First-principles data

crystal  space group  method  result
BiPd5Mg4  P4/mmm, tetragonal  r2SCAN  ρλ product along the least favorable axis 19.0 ×10⁻¹⁶ Ω m²
AuPt2Y3  Cmmm, orthorhombic  r2SCAN  ρλ product along the least favorable axis 11.6 ×10⁻¹⁶ Ω m²
AuY6Te2  P-62m, hexagonal  r2SCAN+rVV10  ρλ product along the least favorable axis 63.7 ×10⁻¹⁶ Ω m²; spin polarisation of the current 25 %
Y4SrTe6  Cmcm, orthorhombic  r2SCAN+rVV10  ρλ product along the least favorable axis 424 ×10⁻¹⁶ Ω m²
IrSr2N2  I4/mmm, tetragonal  r2SCAN  ρλ product along the least favorable axis 44.1 ×10⁻¹⁶ Ω m²
Pd5Sr2As2  P4/mmm, tetragonal  r2SCAN  ρλ product along the least favorable axis 18.3 ×10⁻¹⁶ Ω m²
In2AgBa8  C2/m, monoclinic  r2SCAN  ρλ product along the least favorable axis 135 ×10⁻¹⁶ Ω m²
MgTi2V  P4/mmm  r2SCAN  ρλ product along the least favorable axis 35.4 ×10⁻¹⁶ Ω m²; spin polarisation of the current -51 %
Ni8Ge2As  Immm, orthorhombic  r2SCAN  ρλ product along the least favorable axis 21.0 ×10⁻¹⁶ Ω m²
Sn4Ca3Ba2  P21/c, monoclinic  r2SCAN  ρλ product along the least favorable axis 70.1 ×10⁻¹⁶ Ω m²
AuLaSi  P63/mmc, hexagonal  r2SCAN  ρλ product along the least favorable axis 72.7 ×10⁻¹⁶ Ω m²
VPd3Pt  Cmcm  r2SCAN  ρλ product along the least favorable axis 23.4 ×10⁻¹⁶ Ω m²
AlZn2Ni  P63/mmc, hexagonal  r2SCAN  ρλ product along the least favorable axis 14.3 ×10⁻¹⁶ Ω m²
Ni2Fe  Cm, monoclinic  r2SCAN  ρλ product along the least favorable axis 12.3 ×10⁻¹⁶ Ω m²; spin polarisation of the current 73 %
LaNiRh2B  P4/mmm  r2SCAN  ρλ product along the least favorable axis 59.6 ×10⁻¹⁶ Ω m²
InRu6Ti5  Immm, orthorhombic  r2SCAN  ρλ product along the least favorable axis 26.2 ×10⁻¹⁶ Ω m²
LaNi3Al2  P6/mmm  r2SCAN  ρλ product along the least favorable axis 19.1 ×10⁻¹⁶ Ω m²
Pt5BaSi2  Immm, orthorhombic  r2SCAN  ρλ product along the least favorable axis 32.6 ×10⁻¹⁶ Ω m²
Al2In3Y3  Cmcm, orthorhombic  r2SCAN  ρλ product along the least favorable axis 27.6 ×10⁻¹⁶ Ω m²
Rh2Zr6N  C2/m, monoclinic  r2SCAN  ρλ product along the least favorable axis 19.8 ×10⁻¹⁶ Ω m²
Mg4RhPt3  I4/mmm  r2SCAN  ρλ product along the least favorable axis 18.9 ×10⁻¹⁶ Ω m²
Sr2RhCu3  Fmmm  r2SCAN  ρλ product along the least favorable axis 32.7 ×10⁻¹⁶ Ω m²
Au8Pd3Mn4  P4/mmm, tetragonal  r2SCAN  ρλ product along the least favorable axis 15.6 ×10⁻¹⁶ Ω m²; spin polarisation of the current 43 %
AgMgEr  P-62m, hexagonal  r2SCAN  ρλ product along the least favorable axis 21.4 ×10⁻¹⁶ Ω m²
NiLaAs  P-6m2, hexagonal  r2SCAN  ρλ product along the least favorable axis 138 ×10⁻¹⁶ Ω m²
PtTi3N  R-3c, rhombohedral  r2SCAN  ρλ product along the least favorable axis 28.3 ×10⁻¹⁶ Ω m²
Au2Pd3Ca8  Cmmm, orthorhombic  r2SCAN  ρλ product along the least favorable axis 31.1 ×10⁻¹⁶ Ω m²
AlMnAu2  P4/mmm, tetragonal  r2SCAN  ρλ product along the least favorable axis 13.1 ×10⁻¹⁶ Ω m²
GaIr4La2Ge3  P-4m2, tetragonal  r2SCAN  ρλ product along the least favorable axis 29.1 ×10⁻¹⁶ Ω m²
AuGeSi  Pmm2  r2SCAN  ρλ product along the least favorable axis 249 ×10⁻¹⁶ Ω m²
PuThRb2Se4  P2/m, monoclinic  r2SCAN+rVV10  ρλ product along the least favorable axis 812 ×10⁻¹⁶ Ω m²
Ga2Zn3Cu6  C2/m, monoclinic  r2SCAN  ρλ product along the least favorable axis 16.7 ×10⁻¹⁶ Ω m²